{"compound": "cubic Dy2O3", "system": "substitutional barium impurity at the dysprosium site (BaDy), on the 8a site with 6 O neighbours at a mean 2.28 Å", "method": "r²SCAN", "Q_Bader(Ba), q = +1 [e]": 1.53, "Q_Bader(Ba), q = -1 [e]": 1.51}
{"compound": "luzonite Ga0.75Al0.25As", "space_group": "P-43m, no. 215", "system": "substitutional barium impurity at the gallium site (BaGa), an ordered alloy", "method": "r²SCAN", "Q_Bader(Ba), q = +1 [e]": 1.28, "Q_Bader(Ba), q = 0 [e]": 1.30, "Q_Bader(Ba), q = -1 [e]": 1.30}